Computed values

HSE06 run on MgZn3Se4 [P-43m], Pt on Zn's site, an ordered alloy finished: d_min(Pt–Se), q = +1 = 2.47 Å, platinum displacement from the lattice site in the +1 charge state = 0.01 Å, d_min(Pt–Se), q = 0 = 2.46 Å, platinum displacement from the lattice site in the 0 charge state = 0.27 Å, d_min(Pt–Se), q = -1 = 2.41 Å, platinum displacement from the lattice site in the -1 charge state = 0.76 Å